Computed values

With r²SCAN ΔSCF on r²SCAN+rVV10 geometries, we obtain for a surface Y atom (bonded to 5 O, and to Cl of the adsorbate; 1.1 Å below the adsorbate-free surface's top heavy atom; Y-O 2.17 to 2.55 Å, Y-adsorbate Cl 2.91 Å) beside reacted HfCl4 (split into Cl3Hf (on O and Y) and Cl (on Y)) on bare bixbyite Y2O3(111) (coverage 0.52 per nm²) (remark: its lab check passed, but had no case like this; other products may be lower; less sure for a transition metal in a compound) a XPS chemical shift of Y 3d5/2 from the substrate component of 0.74 eV, an initial-state component of the Y 3d5/2 binding energy shift with respect to the substrate line of 0.72 eV and a relaxation contribution to the Y 3d5/2 chemical shift with respect to the substrate peak of 0.02 eV.